Task: estimate the r2SCAN result for yttrium thiophosphate [I41/acd, No. 142].
Answer: theoretical band gap 2.56 eV

Q: What does HSE06 give for a statistically disordered mixed crystal of SrV0.5Ge0.5O3 [Pm-3m, No. 221]?
A: The theoretical band gap is 2.16 eV.

Q: What does HSE06 give for a statistically disordered mixed crystal of Al2.5In1.5C3 [R-3m, No. 166]?
A: The theoretical band gap is 1.74 eV.

Q: What does HSE06 give for a statistically disordered mixed crystal of Sr2Cu0.25Pd0.75O3 [Immm, No. 71]?
A: The theoretical band gap is 2.45 eV.

Q: What does HSE06 give for a statistically disordered mixed crystal of LaCu0.125Ga0.875O3 [R-3c, No. 167]?
A: The theoretical band gap is 2.68 eV.

Task: estimate the HSE06 result for a statistically disordered mixed crystal of Pb0.109Mg0.891S [Fm-3m, No. 225].
Answer: theoretical band gap 3.23 eV

Q: What does HSE06 give for a random alloy of Ba4Nb1.25Ta0.75O9 [P63/m]?
A: The theoretical band gap is 5.28 eV.

Q: What does HSE06 give for a statistically disordered mixed crystal of W(S0.872O0.128)2 [R3m, No. 160]?
A: The theoretical band gap is 1.67 eV.